compound; space group; functional; heat of formation [eV atom⁻¹]
CoLiPbZr; P4222; r2SCAN+rVV10; -0.12
Mg5OSn2Sr; Cm; hybrid DFT (HSE06); -0.65
C3NbTi3; Cmcm; SOGGA; -0.78
AgBa2Pt3Sn4; P-4m2; MS-PBEl; -0.75